Computed values

Task: estimate the PET-OMAD-S (machine-learned potential) result for Ti3Bi [I4/mcm].
Answer: C44 30.89 GPa, isotropic Poisson ratio (VRH) 0.301, polycrystalline P-wave velocity 4.418 km/s, isotropic aggregate V_S 2.357 km/s and Debye temperature from elastic wave velocities 296.0 K